First-principles data

With GFN1-xTB (tight binding), we obtain for In3AlN4 (space group C2/m) (+2% uniaxial strain along [001], other dimensions held) a strain energy of 4.024 meV atom⁻¹ and a longitudinal stress in uniaxial tension (+) or compression (−) of 4.674 GPa.
Calculations on scrutinyite-type tin dioxide (-2.25% uniaxial strain parallel to [100]) with PET-OMat-S (machine-learned potential) yield a strain energy of 2.623 meV atom⁻¹ and a longitudinal stress in uniaxial tension (+) or compression (−) of -2.973 GPa.
Calculations on ordered AlP₀.₇₅As₀.₂₅ (space group I-42m) (ε_biax = -1% in the (001) plane) with MACE-MPA-0 (machine-learned potential) yield a strain energy of 1.556 meV atom⁻¹ and a direction-averaged in-plane stress σip (positive for tension) of -1.176 GPa.
Calculations on beta-tridymite silica (ε_biax = -0.8% in the (10-10) plane) with BKS (force field) yield a strain energy of 1.644 meV atom⁻¹ and a direction-averaged in-plane stress σip (positive for tension) of -1.923 GPa.
Calculations on antifluorite lithium oxide (ε_biax = -1% in the (111) plane) with PBE+D3(BJ) yield a strain energy of 0.998 meV atom⁻¹ and a direction-averaged in-plane stress σip (positive for tension) of -2.124 GPa.
Calculations on IrO₈Ru₃ (space group C2/m) (+1.5% (001) biaxial strain, out-of-plane dimension fixed) with GFN1-xTB (tight binding) yield a strain energy of 6.122 meV atom⁻¹ and a direction-averaged in-plane stress σip (positive for tension) of 5.596 GPa.
With DFT-r2SCAN, we obtain for a two-dimensional structure of GaSbSe₂Te (ε_biax = +1% in plane) (remark: doubtful: it includes the strain energy of another functional's geometry) a strain energy of -2.009 meV atom⁻¹.
Calculations on In3GaSe2S2 (space group P3m1) (+3% biaxial strain in the (0001) plane, other dimensions held) with MACE-MPA-0+D3(BJ) (machine-learned potential) yield a strain energy of 15.15 meV atom⁻¹ and a direction-averaged in-plane stress σip (positive for tension) of 2.782 GPa.